Simulation summary

When RbNa5As2 in Immm is calculated with vdW-DF-cx (remark: doubtful: it includes the strain energy of another functional's geometry), the ΔHf is -0.42 eV atom⁻¹.
When a neutral Zr vacancy (next to 1 C and 5 N) in Zr5NbCN5 in P4/mmm (48-atom cell) is calculated with GGA-PBEsol, the density of states within about 0.4 eV of the Fermi energy is 0.282 states/eV per atom.
When the (001) surface of PdSbF₆ in Fm3̄m (12.5 Å film) is calculated with HSE (remark: doubtful: the cells may be in different spin or electronic states, so their differences needn't come from the stated change), the density of states within about 0.2 eV of the Fermi energy is 0.365 states/eV per atom.
When a slab model of the (010) surface of TiNb₃Ga₂ (about 13 Å thick (on the ordered crystal's own axes), with In for the outermost Ga) is calculated with BEEF-vdW, the workfunction is 4.59 eV.
When a slab model of the (0001) surface of Co₃Zn₂Ge₂ (about 13 Å thick (on the ordered crystal's own axes), with Cd for the outermost Zn) is calculated with DFT-LDA, the calculated bandgap is 0.00 eV.
We ran HISS on the (110) surface of MgAl₂GeO₆ in C2/c (12.5 Å film) (remark: doubtful: it includes the strain energy of another functional's geometry) and found that its surface formation energy is 1.08 J/m².
We ran r²SCAN on the (101̄0) surface of KYTe₂ in R3̄m (7.7 Å film) and found that its surface formation energy is 0.63 J/m².
We ran r²SCAN on the (101) surface of TiBi₂ in I4/mcm (4.5 Å film) and found that its density of states within about 0.2 eV of the Fermi energy is 0.624 states/eV per atom.
When Co₂AuSn₄ in R3̄m is calculated with LAK, the density of states within about 0.4 eV of the Fermi energy is 0.526 states/eV per atom.
When the (110) surface of CuAuSn in F4̄3m (4.3 Å film) is calculated with GGA-PBEsol, the workfunction is 4.39 eV.
We ran DFT-LDA on GeSiO4 in Cmmm and found that its volume per atom is 8.4 Å^3/atom.
We ran r²SCAN on the (11-20) surface of PtAg3 in R-3m (5.6 Å film) and found that its mean distance to the closest neighbouring atom is 2.741 Å, its extent of the slab's atomic coordinates along the surface normal is 4.217 Å and its minimum interatomic distance is 2.652 Å.
We ran r²SCAN+rVV10 on a neutral Sr-on-Si antisite in SrSiO3 in Pm-3m (40-atom cell) (remark: doubtful) and found that its net spin magnetic moment per cell is 1.997 μB.
When a neutral Cu_Cr center in Cu₂CrSe₄ in I4̄2m (35-atom cell) is calculated with HSE, the calculated largest spacing between adjacent energy levels near the Fermi level is 0.500 eV and the calculated energy gap between occupied and unoccupied states is 0.000 eV.
We ran r²SCAN+rVV10 on the (010) surface of Ca3Ni2Ga3 in C2/m (10.2 Å film) and found that its surface formation energy is 1.43 J/m².
When the (110) surface of V₂RhPd₂ in I4/mmm (5.7 Å film) is calculated with GGA-PBEsol, the workfunction is 4.77 eV.
We ran HSE on a Te_Sb center in Al₆As₅Sb in R3 (1 in 4) and found that its calculated largest spacing between adjacent energy levels near the Fermi level is 2.041 eV and its calculated energy gap between occupied and unoccupied states is 0.000 eV.
When the (101̄0) surface of ordered W₁.₅Mo₁.₅Al in R32 (4.0 Å film) is calculated with r²SCAN, the calculated bandgap is 0.00 eV.
We ran GGA-PBEsol on a Bi_Nb center in Hf₃NbN₄ in R3̄m (1 in 4) and found that its density of states within about 0.4 eV of the Fermi energy is 0.341 states/eV per atom.
We ran HSE on ordered GaP₀.₅Sb₀.₅ in C2/m and found that its density of states within about 0.4 eV of the Fermi energy is 0.341 states/eV per atom.
When In₃Al₂B₃P₈ in P222 is calculated with r²SCAN (remark: doubtful), the electron band mass is 0.29 m_e.
When the (010) surface of InAl3As3Sb in Cm (6.3 Å film) is calculated with DFT-LDA, the ionisation energy is 5.31 eV.
We ran HSE on LiCdHgGaTe₄ in I4̄ and found that its volume per atom is 32.7 Å^3/atom.
We ran MACE-MPA-0 (machine-learned potential) on Sr₂TaO₄ in I4/mmm and found that its incompressibility is 127 GPa.